[DFT-r2SCAN] CeCuNTe in P4/nmm: ab-plane effective electron mass = 9.0 m₀, electron effective mass along c = 7.1 m₀
[DFT-r2SCAN] Han purple (BaCuSi2O6) in I4/mmm: ab-plane effective electron mass = 44 m₀
[r2SCAN+rVV10] Ba2CuO2I in P2_1/m: electron m* (∥ b) = 0.75 m₀, effective mass of electrons at an angle of 18° to the normal of the (100) plane = 1.3 m₀, conduction-band effective mass at 18° from the c axis = 2.2 m₀
[r2SCAN+rVV10] C18H12ClN2O2Rh in P-1: effective mass of electrons (15° from the normal to the a–c plane) = 2.0 m₀, electron effective mass in a direction tilted 14 degrees from the a axis = 10 m₀, conduction-band effective mass at 5° from the normal to the (001) plane = 41 m₀
[r2SCAN+rVV10] C7H5O2Cl in P2_1: conduction-band effective mass along a = 3.2 m₀, electron m* (∥ b) = 3.6 m₀
[r2SCAN+U] BiMnO(PO4) in P21/c: electron m* (∥ b) = 0.86 m₀, effective mass of electrons at an angle of 4° to the normal of the (100) plane = 1.4 m₀, conduction-band effective mass at 4° from the c axis = 2.4 m₀
[r2SCAN+rVV10] C40H28MnN2O6 in P-1: electron effective mass at 8° from the b axis = 1.2 m₀, effective mass of electrons at an angle of 11° to the normal of the (100) plane = 3.6 m₀, conduction-band effective mass at 7° from the normal to the (001) plane = 7.4 m₀
[r2SCAN+rVV10] HgGaCl4 in P-1: conduction-band effective mass at 11° from the c axis = 1.9 m₀, electron mass 10° off the [1−10] direction = 2.8 m₀, electron mass 23° off the [11−1] direction = 4.5 m₀
[DFT-r2SCAN] 57R-SiC: ab-plane effective electron mass = 0.34 m₀; vs expt.: SiC (4H, P63mc): electron mass = 0.42 m_e (in the basal plane, 298 K)
[DFT-r2SCAN] Ta9O21(PO4) in I-4: ab-plane effective electron mass = 1.6 m₀, electron effective mass along c = 1.1 m₀
[r2SCAN+rVV10] CsNpS2 in P6_3/mmc: ab-plane effective electron mass = 0.36 m₀, electron effective mass along c = 0.56 m₀
[r2SCAN+rVV10] MnSn2Se3 in Pnma: conduction-band effective mass along a = 0.23 m₀, electron m* (∥ b) = 0.26 m₀, electron effective mass along c = 0.87 m₀
[DFT-r2SCAN] Zr2CoRhBi2 in Pm: effective mass of electrons at an angle of 3° to the normal of the (100) plane = 1.1 m₀, electron m* (∥ b) = 1.7 m₀, conduction-band effective mass at 3° from the c axis = 2.7 m₀
[r2SCAN+rVV10] Cs4PoSe in P4/mmm: ab-plane effective electron mass = 0.34 m₀, electron effective mass along c = 0.31 m₀
[DFT-r2SCAN] CaWO4 in I4_1/amd: ab-plane effective electron mass = 1.3 m₀, electron effective mass along c = 1.1 m₀
[r2SCAN+rVV10] Rb2Pt3S4 in Fmmm: conduction-band effective mass along a = 0.52 m₀, electron effective mass along c = 1.1 m₀, electron m* (∥ b) = 2.5 m₀
[r2SCAN+rVV10] C2H2AgN7O4 in P2_12_12_1: conduction-band effective mass along a = 5.1 m₀, electron effective mass along c = 6.9 m₀, electron m* (∥ b) = 17 m₀
[r2SCAN+U+rVV10] Na2Ni(C5O5)2·6H2O in P-1: electron mass 13° off the [01−1] direction = 20 m₀, electron mass 6° off the [011] direction = 32 m₀
[r2SCAN+rVV10] C22H18 in P-1: electron mass 12° off the [110] direction = 1.6 m₀, conduction-band effective mass at 8° from the c axis = 1.9 m₀, effective mass of electrons at an angle of 22° to the normal of the (100) plane = 6.2 m₀
[r2SCAN+rVV10] C4H6N14Ni in P-1: electron mass 15° off the [10−1] direction = 9.9 m₀, electron effective mass in a direction tilted 19 degrees from the a axis = 21 m₀
[r2SCAN+rVV10] C15H12BF4N3O in P-1: electron mass 2° off the [1−1−1] direction = 1.8 m₀, electron mass 20° off the [101] direction = 12 m₀
[r2SCAN+rVV10] Sr2LaPaBi4 in P2/m: electron m* (∥ b) = 3.1 m₀, electron mass 6° off the [101] direction = 5.5 m₀, electron mass 6° off the [10−1] direction = 27 m₀
[DFT-r2SCAN] Li6NBr3 in Ibca: electron m* (∥ b) = 0.40 m₀, conduction-band effective mass along a = 0.40 m₀, electron effective mass along c = 0.42 m₀
[DFT-r2SCAN] Na6BeS4 in P63mc: ab-plane effective electron mass = 0.37 m₀, electron effective mass along c = 0.54 m₀
[r2SCAN+U] NiGa2O4 in P4122: ab-plane effective electron mass = 0.29 m₀, electron effective mass along c = 0.29 m₀
[r2SCAN+rVV10] C5H5Br2N in Pca2_1: electron effective mass along c = 3.0 m₀, electron m* (∥ b) = 18 m₀, conduction-band effective mass along a = 27 m₀
[DFT-r2SCAN] GdWN3 in P21/m: electron m* (∥ b) = 0.90 m₀, electron mass 14° off the [101] direction = 0.98 m₀, electron mass 7° off the [10−1] direction = 1.6 m₀
[DFT-r2SCAN] BaAgB3S6 in Cc: electron m* (∥ b) = 1.8 m₀, effective mass of electrons at an angle of 5° to the normal of the (100) plane = 2.3 m₀, conduction-band effective mass at 5° from the c axis = 6.3 m₀
[r2SCAN+rVV10] TlAuCl2 in R-3m: ab-plane effective electron mass = 1.1 m₀, electron effective mass along c = 0.36 m₀
[r2SCAN+rVV10] Ge3As2Se6 in R-3m: ab-plane effective electron mass = 0.16 m₀, electron effective mass along c = 1.4 m₀
[r2SCAN+rVV10] C14H9ClN2 in P2_1: electron m* (∥ b) = 5.1 m₀, electron effective mass in a direction tilted 2 degrees from the a axis = 23 m₀
[r2SCAN+U] CaNiCrO(PO4)2 in Pnma: electron m* (∥ b) = 7.3 m₀